DFT results

We ran RPBE//r2SCAN+rVV10 on (0001)-oriented β-phase Si3N4 with surface densities of 6.0 F/nm² and 6.0 NH/nm², onto which 5.3 HF/nm² have then adsorbed (1.50 nm² slab cell) (remark: a rebuilt layer, which a real surface needn't reach) and found that its modification-induced vacuum level shift, measured against the potential deep inside the slab is -0.21 eV.

We ran r2SCAN+rVV10 on a surface Al atom (bonded to 6 Ru and 3 Al, and to 2 C and Cr of the adsorbate; 0.1 Å below the adsorbate-free surface's top heavy atom; one of 2 alike) beside intact adsorbed Cr(CO)6 on clean RuAl(110) slab (θ = 1.00 nm⁻²) (remark: at best metastable, as a reacted form is lower) and found that its shortest Al–Ru bond is 2.46 Å, its longest Al–Ru bond length is 2.63 Å, its smallest bonded Al–Al distance is 2.89 Å, its longest Al–Al bond length is 2.93 Å, its length of the Al-C bond to the adsorbed species is 2.23 Å and its length of the Al-Cr bond to the adsorbed species is 2.66 Å.

We ran ωB97M-V/C-PCM//B3LYP-D4 with no outer waters and a literature proton hydration energy on the acid dissociation [Zn(NH3)3(H2O)3]²⁺ ⇌ [Zn(NH3)3(OH)]⁺ + 2 H2O + H⁺ in water (remark: the same calculation in ωB97M-V/SMD missed its lab check) and found that its pKa value at 25 °C is 5.0.

When the reaction [C4H9S]* + Ru(dmbd)(CO)3 → [C4H9S]Ru(dmbd)(CO)2* + CO (Ru(dmbd)(CO)3 = tricarbonyl(2,3-dimethylbutadiene)ruthenium) at a full inhibitor layer of butanethiol (bound by BuSH → C4H9S* + ½ H2; 5.7 per nm²) on Ru(0001) (clean surface) (in-plane cell area 1.57 nm²) is calculated with optB88-vdW//r2SCAN+rVV10 (remark: not checked against measurements; from a constrained structure, not a true saddle), the transition-state energy relative to the separated reactants is 5.91 eV and the surface reaction barrier starting from the adsorbed state is 6.54 eV.

When a SrTiO3-based perovskite alloy with 1 La on the Sr sublattice and 1 Al on the Ti sublattice per 4 formula units (lowest-energy configuration found, (111) film coherently strained to SrRuO3, space group P1) is calculated with HSE06 on r2SCAN+rVV10 geometries (remark: not checked against measurements; for one orientation of the dopants), the calculated E_g is 3.5 eV.

We ran RPBE on rescaled r2SCAN geometries on a free-standing 1.9 nm thick (111) film of Ag [Fm-3m] (8 atomic layers) (remark: not checked against measurements) and found that its energy per atom relative to the bulk crystal at 0 K is 0.066 eV per atom and its energy relative to bulk, normalised to the nominal surface area (T = 0 K) is 0.55 J/m².

We ran DFT (r2SCAN) on the S_O defect in monoclinic O2Zr [P2_1/c] (ground-state structure at each charge state q) (remark: not checked against measurements) and found that its P_min (q = 0), lowest principal value of the elastic dipole tensor P_ij (P > 0 for expansion) is -4.4 eV, its middle principal value of the elastic dipole tensor P_ij at q = 0 (positive = expands the crystal) is 6.5 eV and its highest principal component of the elastic dipole tensor, P_max (charge state 0, positive for expansion of the host) is 21.4 eV.

We ran rev-vdW-DF2 on the reaction H2O* + Cl* → HCl* + OH* on Al/Co-terminated CoAl(110) (remark: not checked against measurements) and found that its reaction energy at infinite separation of the adsorbed species is 0.87 eV.

We ran r2SCAN+rVV10 on originally adsorbate-free amorphous HfO2 following an uptake of 5.0 HF per nm² (1.20 nm² slab cell) (remark: a rebuilt layer, which a real surface needn't reach; one patch of a glass that a learned potential made) and found that its Q_Bader (mean, before modification) of surface Hf that ends up bonded to 2 added F is 2.65 e, its average Bader charge on surface Hf atoms with 2 added F, after surface modification is 2.79 e, its average initial length of the Hf–O back bonds left unbroken by the modification, for surface Hf atoms that bond to 2 added F is 2.052 Å and its mean Hf–O back-bond length after modification, intact back bonds of surface Hf bonded to 2 added F is 2.154 Å.

When Y/Nb co-doped tetragonal ZrO2 (P42/nmc) with 3.12% Y and 3.12% Nb on the cation sites (no applied stress, one SQS realization with cell contents Zr30YNbO64) is calculated with HSE06 on r2SCAN+rVV10 geometries (remark: the same calculation in r2SCAN+rVV10 missed its lab check), the relative energy (polar Pca2_1 phase = 0) is 24.5 meV per formula unit.

We ran PBE0-D3(BJ)//ωB97X-D3(BJ) on the gas-phase DEA reaction HfClBr3 + e⁻ → HfBr3 + Cl⁻ (remark: not checked against measurements) and found that its thermochemical threshold at 0 K is 1.66 eV.

When aqueous [WO(C4H4O5)(OH)2] (distorted octahedral, singlet, ligand bound by 1 alcohol O and 2 carboxyl O, protonated at carboxyl O; ligand, in any protonation state: L-malate) is calculated with B3LYP-D4/C-PCM with no outer waters, the d(O–H) of the most positively charged hydrogen is 0.978 Å, the vibrational zero-point energy is 311.9 kJ mol⁻¹ and the number of atoms directly bonded to the tungsten atom is 6.

We ran B3LYP-D4/C-PCM on the aqueous cleavage of the Ge-O bond of Ge(GeH3)3-OH (a cluster model of germanium) by H2O2 (keeping its O-O bond) (3 added explicit waters, c(etchant) = 1 mol/L, along the associative path) (remark: this method missed its lab check) and found that its Gibbs free energy rise ΔG (25 °C, between the two barrier-defining points of ωB97M-V) is 101.0 kJ mol⁻¹.

We ran hybrid DFT (HSE06) on interstitial F in hexagonal La2O3 [P-3m1] (remark: the guest may have taken a host atom's site) and found that its d_min(F–O), q = +3 is 2.46 Å, its d_min(F–O), q = +2 is 2.47 Å and its d_min(F–La), q = +1 is 2.45 Å.

When the NbN/Zn0.67Mg0.33O/NbN stack in short circuit ((0001)-oriented wurtzite film, Nb-terminated (111) electrodes) (8 cation monolayers, zigzag-chain minority-cation order, rs-NbN epitaxially strained to the film, single-domain state) is calculated with r2SCAN+rVV10 (remark: not checked against measurements; an interface reacted; carriers spilled into the film in r2SCAN+rVV10, so barriers and fields reflect a pinned band edge, not the interface), the internal electric field along the film normal (positive along the polarization) is -4.2 MV/cm.

When an O atom (neighbours Ga at 1.87 Å (which has 4 O), Zn at 1.93 Å (4 O), Zn at 2.06 Å (4 O), Zn at 2.20 Å (4 O); 2.64 Å from the defect) at an O vacancy (charge +1; the missing O was bonded to 1 In, 1 Ga and 2 Zn; nearest metals Zn at 1.9 Å, Ga at 2.0 Å, In at 2.5 Å, Zn at 2.9 Å and Ga at 3.7 Å) in amorphous InGaZnO4 generated with a cooling rate of 3 K/ps is calculated with LAK on r2SCAN geometries (remark: not checked against measurements; a learned potential made the glass; this form is never the stable one in HSE06), the oxygen-17 isotropic hyperfine coupling (HFC) is -62.1 MHz, the ¹⁷O hyperfine tensor eigenvalue closest to zero is -51.6 MHz, the principal value of A(¹⁷O) with the second-largest magnitude is -52.0 MHz and the ¹⁷O hyperfine coupling A_zz (largest-magnitude principal value) is -82.5 MHz.